| Compound | Symmetry | System | Theory | Remark | Vacuum work function [eV] | experiment |
|---|---|---|---|---|---|---|
| CrSeTe | P3m1 | sheet, 1 layer | vdW-DF-cx | doubtful | 5.15 | - |
| (11-20) Ta₃TiC₃ surface | R3m | 4.6 Å film | DFT-LDA | - | 4.19 | - |
| (1 1 0) zinc blende BP surface | F-43m | 4.8 Å film | r²SCAN | - | 6.05 | - |
| Pd7Ga3 | C2/m | (010) surface, 4.1 Å film | GGA-PBE | - | 4.71 | - |
| TaNbAsP | Imm2 | (010) surface, 6.8 Å film | GGA-PBEsol | - | 4.73 | - |
| Sb₂SeTe₂ | - | Br replacing Se (BrSe) in a sheet, under +0.75% of biaxial strain in its plane, 25% Br | LAK | doubtful | 4.55 | - |
| ZrMo2O8 | - | Nb substituting for Mo in a sheet, 16.7% Nb | GGA-PBEsol | doubtful: the cell's symmetry or starting geometry may have kept it from a lower structure | 8.45 | - |
| (0 0 1) Ga₄Ru₃ surface | C2/m | 4.8 Å film | GGA-PBE | - | 4.22 | - |
| (0 0 1) α-Fe surface | - | 18.4 Å film | GGA-PBE | - | 3.89 | work function 4.4 eV ((001) face, approximate value) |
| (10-10) TaW₂ surface | P-3m1 | 3.9 Å film | WC | - | 4.46 | - |
| (10-10) PtSeTe surface | P-3m1 | 17.0 Å film | GGA-PBE | - | 5.07 | - |
| 2H-LaBr₂ | - | two-dimensional crystal, 3 layers | DFT-LDA | - | 4.31 | - |
| (1 0 0) CrCS surface | Pmn2₁ | 7.2 Å film | GGA-PBE | doubtful | 4.81 | - |
| Zr4TiC5 | C2/m | (100) surface, 9.5 Å film | GGA-PBE | - | 3.46 | - |
| (0 1 0) CuCoSi₂ surface | Pmn2₁ | 10.4 Å film | PW91 | - | 4.59 | - |
| (1 1 0) CsCl-type CoTi surface | - | 4.2 Å film | GGA-PBE | - | 4.04 | - |